Simulation summary

When SrTeSe2 (space group P4mm) is calculated with BEEF-vdW (remark: doubtful: the k-mesh, or the interpolation on it, may be too coarse), the DOS within ~0.2 eV of EF is 0.029 states/eV per atom.

When V3As2 (space group P4/m) is calculated with DFT (LDA) (remark: doubtful: it includes the strain energy of another functional's geometry), the enthalpy of formation is -0.5 eV atom⁻¹.

We ran HSEsol on a freestanding sheet of Bi1 Sb1 Te3 and found that its theoretical VBM–CBM gap is 1.2 eV.

We ran MS2 on Ba2 Bi2 O7 (space group C2/m) and found that its median optical transition energy E_med is 5.880 eV.